Simulation summary

Formula	Symmetry	System	Theory	Mean outward shift of the defect site's first shell of neighbours [Å]	Largest shift of a host atom [Å]
tetragonal MoNiRu2	No. 123	Mo_Ni^0, supercell of 32 atoms	r2SCAN	0.042	0.045
tetragonal LaMgSn	No. 129	Va_La^0, supercell of 24 atoms	r2SCAN	-0.031	0.106
Sr5Ge2Sb	Fmmm	neutral Sb vacancy, 32-atom cell	r2SCAN	0.049	0.175
monoclinic Cu5Pt	No. 8	Va_Cu^0 (site 3 of 5), supercell of 36 atoms	r2SCAN	-0.021	0.066